Sr2YBiO6 (strontium yttrium bismuth oxide) [Pn-3] was studied in a fit to the RPA's screening (on r²SCAN's bands), where its inverse range of the screening equals 1.36 Å⁻¹.
Within r2SCAN, SrPdF6 (strontium palladium fluoride) [R-3] is found to have a density of 5.05 g/cm³, an energy above competing phases of -137 meV/atom and a cohesive energy of 3.97 eV/atom.
H2Si3CO5 [Fmm2] was studied in r²SCAN+rVV10, where its magnetic moment equals 0.00 μB/atom.
Within r²SCAN+U+rVV10, CoSbF6 [P-1] is found to have a largest atomic moment of 2.61 μB, a magnetisation of 0.00 T and a lead of parallel spins over the best other order of -4 meV per magnetic atom.